Calculated properties

Task: estimate the HISS result for a (V_O + 2F) defect near the interface of amorphous HfO₂ with a WS₂ monolayer (a-HfO₂ side of interface 1, d = 1.1 Å) (remark: one site in one model; shallow levels aren't counted).
Answer: energetically favoured defect charge q throughout the energy gap of single-layer WS₂ 0.00 e